Computed values

[hybrid DFT (HSE06)] monoclinic SbAs3Te6 [#11]: theoretical Eg = 0.67 eV
[DFT (r2SCAN)] orthorhombic PdCaO3 [#63]: formation energy per atom = -1.68 eV/atom
[DFT (r2SCAN)] tetragonal Hf2GeO2 [#139]: magnetic moment per atom = 0.06 μB per atom
[DFT (r2SCAN)] triclinic K2Cd4MnO16ClH8 [#1]: rigidity modulus = 12 GPa, Young's modulus = 32 GPa
[G₀W₀@r2SCAN, before the exciton] high quartz (SiO2): theoretical G0W0 band gap without excitonic effects = 9.49 eV
[r2SCAN+U+rVV10] tetragonal PdCu3O3 [#91]: density = 6.61 g/cm^3, signed distance to the hull of all other phases (positive above) = 61 meV atom⁻¹
[r2SCAN+U] CuNi2PtO5 [Cmcm] (remark: the magnetic order is undecided): largest local moment = 1.64 μ_B, saturation magnetization = 0.00 T, abs(P(EF)) = 0.00 %, lowest energy among non-FM spin configurations, referenced to FM = -36 meV per magnetic atom
[r2SCAN+rVV10] orthorhombic PtSnO6C [#31], no spin: formation energy per atom = -1.26 eV/atom